## Li3NbO4(110) slab in I-43m, #217, Li2O2-terminated, with Li2Nb beneath, from the bulk band edges
HSE06 results
ionization energy: 7.27 eV

## CdSeTe4Zn4(152) slab in Imm2, #44, CdSe-terminated, with Zn4Te4 beneath, from the bulk band edges
HSE06 results
ionization energy: 5.70 eV

## Bi2O7Y2(001) slab in P21, #4, O-terminated, with Bi, O and O beneath, from the bulk band edges
HSE06 results
ionization energy: 5.96 eV

## Ge4SSe3(-112) slab in P-1, #2, terminated by 2 Se, with Se beneath, from the bulk band edges
HSE06 results
ionization energy: 5.44 eV

## ScAl7N8 in Cm, (001) surface, ending in Al2N over N, from the bulk band edges
r2SCAN results
ionization energy: 6.45 eV

## zircon GeO4Th(101) slab, Th-terminated, with 2 O beneath, from the bulk band edges
r2SCAN results
ionization energy: 5.34 eV

## Cu4TiSe4 in I-42m, (101) surface, ending in half a plane of Cu over Se, Cu, Se and CuTi, from the bulk band edges
HSE06 results
ionization energy: 5.31 eV

## BaFeH8Mg2(10-10) slab in P-3m1, #164, MgH2-terminated, with 2 H beneath, from the bulk band edges
r2SCAN results
ionization energy: 4.16 eV